We ran PBE0-D3(BJ)//ωB97X-D3(BJ) on the gas-phase dissociative ionization e⁻ + HfH(vinyl)3 → HfH(vinyl)2⁺ + C2H3 + 2 e⁻ (remark: not checked against measurements) and found that its 0 K thermochemical limit for the reaction is 9.83 eV.
We ran B2GP-PLYP-D3(BJ)//ωB97X-D3(BJ) on the dissociative (e,2e) reaction of gas-phase ZrCl3(OCH2CF3) leading to atomic Cl and rearranged ZrCl2(OCH2CF3)⁺ (remark: not checked against measurements) and found that its 0 K thermochemical limit for the reaction is 11.84 eV.